LDA run on TaSe2H (space group #160) finished: ΔHf = -0.85 eV per atom
PBEsol run on TiMoGe4 (space group #22) finished: ΔHf = -0.34 eV per atom
optB88-vdW run on Pb3CdSSe3 (space group #44) (remark: doubtful: it includes the strain energy of another functional's geometry) finished: ΔHf = -0.59 eV per atom
PET-OMat-S (machine-learned potential) run on Sc4BiTeSe2 (space group #119) finished: ΔHf = -1.18 eV per atom